Simulation summary

formula  space group  case  method  remark  result  expt.
MgLa2SiO6  I4/m  -2.4% biaxial strain in the (001) plane  PBEsol  without LO-TO splitting  highest optical phonon frequency at Γ 793 1/cm  -
famatinite-type Cu₃SbSe₄  -  -  r²SCAN  without LO-TO splitting  highest optical phonon frequency at Γ 205 1/cm  -
CoAuBi3  P21/m  +2% biaxial strain in the (001) plane  PET-OMat-S (machine-learned potential)  without LO-TO splitting  highest optical phonon frequency at Γ 193 1/cm  -
In2PSb  R3m  at 6 GPa  MACE-MPA-0 (machine-learned potential)  -  V/N 28.2 Å³ per atom  -
cubic sodium molybdenum indium fluoride (NaMoIn₂F₆)  No. 225  -  r²SCAN  without LO-TO splitting  highest optical phonon frequency at Γ 530 1/cm  -
chalcopyrite CdGeAs2  I-42d  -1.5% uniaxial strain along [110]  MACE-MPA-0+D3(BJ) (machine-learned potential)  -  strain energy E_s 1.005 meV/atom; uniaxial tensile stress (negative in compression) -0.859 GPa  -
cubic Sc-Co-Sn compound ScCo₂Sn  No. 225  under 20 GPa  r²SCAN  -  magnetic moment per atom 0.26 μB per atom  ScCo2Sn (Fm-3m) at ambient pressure: saturation moment per atom 0.255 μB (at 4.2 or 5 K)
orthorhombic SnSi₅Ge₄  No. 44  -  HSE06  -  reciprocal of the direction-averaged inverse hole effective mass 0.170 mₑ; mixing energy relative to SnGe₉ and SnSi₉ in the Imm2 structure 23.01 meV/atom  -
orthorhombic lead mercury tin sulfide (Pb₂HgSnS₄)  No. 25  -  r²SCAN  -  V/N 24.7 Å³ per atom  -
KCd2BO3BrCl  R3  on the lattice of RbCd2BO3BrCl  PBEsol  -  min. optical phonon freq. at Γ (imag. as negative) 30.25 1/cm  -
orthorhombic Au-Pd-In compound AuPd₃In₂  No. 38  -  MACE-MPA-0 (machine-learned potential)  -  G_H 27.19 GPa; Young's modulus E in the Hill approximation 75.35 GPa; Poisson's ratio (Hill) 0.386; polycrystalline longitudinal sound velocity 3.526 km/s; speed of sound (shear waves, polycrystal) 1.522 km/s; Debye temperature Θ_D from the average sound velocity 196.8 K  -
hexagonal Ru-Pt compound Ru₅Pt₃  No. 187  -  WC  -  density of states within about 0.2 eV of the Fermi energy 1.108 states/eV per atom  -